DFT results

According to PBEsol, Ta2Pb (space group I4/mmm) has a density of states within about 0.2 eV of the Fermi energy of 0.427 states/eV per atom, an avg. Fermi velocity vF of 5.260 10⁵ m/s, a Hill shear modulus of 79.55 GPa, an E_VRH of 204.4 GPa, a second-order elastic constant C11 of 245.8 GPa and a second-order elastic constant C12 of 140.6 GPa.

According to HSEsol, Y2NiZnSi2 (space group Pmm2) (at 5 GPa) (remark: doubtful: the cell's symmetry or starting geometry may have kept it from a lower structure) has a density of states within about 0.2 eV of the Fermi energy of 0.420 states/eV per atom.

At the r²SCAN+D3(BJ) level, WReS3Te (space group P3m1) (+3.38% shear strain between [0001] and [1-100]) shows a density of states within about 0.2 eV of the Fermi energy of 0.383 states/eV per atom, an E_strain of 0.942 meV per atom and a shearing stress of 0.433 GPa.

According to PBEsol, NbW5V2 (space group I4/mmm) has a density of states within about 0.2 eV of the Fermi energy of 0.519 states/eV per atom, a Hill shear modulus of 114.1 GPa, an E_VRH of 300.8 GPa, a second-order elastic constant C11 of 464.2 GPa, a second-order elastic constant C12 of 177.3 GPa and a second-order elastic constant C13 of 182.4 GPa.